DFT results

1. tetragonal Hf7NbRh2Zn2 in I4/mmm, tetragonal, far pair: r2SCAN meta-GGA minimum distance between the two niobium atoms 5.716 Å
2. Nb2Mo16C9 in C2/m, close pair: r2SCAN meta-GGA minimum distance between the two niobium atoms 2.934 Å
3. monoclinic Pt6NbAl8 in Cm, monoclinic, close pair: r2SCAN meta-GGA minimum distance between the two niobium atoms 2.779 Å